Simulation summary

When SrAlSi5O2N7 (space group P1) is calculated with derived from the RPA on the volume (on r2SCAN's orbitals), the RPA mass density is 3.27 g/cm³.
We ran r2SCAN+rVV10 on FeNi₂Bi (space group Pmna) and found that its crystallographic density Dx is 9.14 g/cm³, its E_compound − E_competing phases is 35 meV/atom, its energy of cohesion is 4.38 eV per atom and its total DOS at the Fermi energy is 0.43 per eV per atom.
We ran r2SCAN on the (101) face of moganite-type AlPO₄ and found that its VBM depth below vacuum is 8.22 eV.
We ran r2SCAN on HfFeZn₂ (space group R3m) (remark: the magnetic order is undecided) and found that its magnetic moment per atom is 0.43 Bohr magnetons per atom.